r2SCAN run on potassium hexafluorotechnetate(IV) (P-3m1, trigonal) finished: magnetization M = 0.00 μB per atom
r2SCAN run on Ir6TaMg5 (Immm, orthorhombic) finished: density of states at the Fermi level = 0.33 per eV per atom
HSE06 run on Pa3LiK4Te8 (R-3m, rhombohedral) finished: theoretical band gap in one spin channel = 2.30 eV
r2SCAN run on Ag3YLa2 (P4/mmm, tetragonal) finished: interband contribution to ε2 at 3 eV = 7.2, interband contribution to ε2 at 5 eV = 5.5
r2SCAN+rVV10 run on Nb3TeBr3Cl4 (P3m1, trigonal) finished: energy above hull (E_hull) = 15 meV/atom, E_coh = 4.29 eV/atom, theoretical density = 4.61 g/cm3, formation enthalpy with spin-orbit coupling = -1.330 eV/atom
r2SCAN run on Nb2Hf4C3S3 (C2/c, monoclinic) finished: ρ × λ (worst axis) = 38.2 ×10⁻¹⁶ Ω m²
r2SCAN run on Ga2Co3Ca (P6/mmm, hexagonal) finished: nearest-neighbour Co–Ga distance = 2.50 Å, nearest-neighbour Ca–Ga distance = 2.94 Å
r2SCAN run on AuNi2CoN (P4/mmm, tetragonal) finished: Re(ε) at 633 nm = 1.7, imaginary dielectric function ε2(633 nm) = 17
r2SCAN run on Ru2Sc (P6_3/mmc, hexagonal) finished: average volume per atom = 16.1 A^3/atom
r2SCAN run on AlZn3Ag4Sr2 (P-4m2, tetragonal) finished: CIE L* = 91, colour parameter a* = 0.00, colour coordinate b* = 4, chroma in the CIE L*a*b* colour space = 4
r2SCAN+rVV10 run on C8H8O14P2Sn4 (P2_1/c, monoclinic) finished: energy separation between the two highest valence bands = 0.00 eV
r2SCAN run on In9Cu2Ba3 (Immm, orthorhombic) finished: heat of formation = -0.38 eV/atom